[DFT (r2SCAN)] tetragonal YCu2Al9 [I4_1/amd]: absorptive part of the interband relative permittivity at 3 eV = 15, absorptive part of the interband relative permittivity at 5 eV = 4.9
[DFT (r2SCAN)] orthorhombic La3Si [Cmcm]: worst-axis ρ_0λ = 77.9 ×10⁻¹⁶ Ω m²
[hybrid DFT (HSE06)] triclinic MnInCr2O6 [P1]: largest sphere-integrated Mn moment magnitude = 3.39 μB, largest sphere-integrated Cr moment magnitude = 2.43 μB
[r2SCAN+rVV10] triclinic C14H13Cl2NO2S [P-1]: first-neighbor distance r(H–N) = 1.02 Å, first-neighbor distance r(C–H) = 1.08 Å, nearest-neighbour C–C distance = 1.38 Å, first-neighbor distance r(O–S) = 1.44 Å, first-neighbor distance r(C–Cl) = 1.73 Å